Simulation summary

r²SCAN+rVV10 run on ferroelectric o-phase (Pca21) Hf0.5Zr0.5O2 (001) layer between two grounded O-terminated RuO2 (100) contacts, 8 cation planes thick, ordered alloy, rutile RuO2 strained to fit the film, abrupt single-domain model, polarization counted from cubic fluorite, polarized from bottom to top, with one O moved from the film's outermost layer into the electrode at the top interface, one per 79 Å², neutral cell (remark: not checked against measurements; the moved atom left the layer that it was put in; the defect is spread over several sites; the film became distorted at an interface) finished: nearest Ru-to-vacancy distance (relaxed) = 1.94 Å, nearest O-to-vacancy distance (relaxed) = 2.32 Å, nearest Hf-to-vacancy distance (relaxed) = 2.11 Å, distance from the moved O to the nearest Zr (after relaxation) = 2.10 Å, distance from the moved O to the nearest Ru (after relaxation) = 1.93 Å, distance from the moved O to the nearest O (after relaxation) = 2.21 Å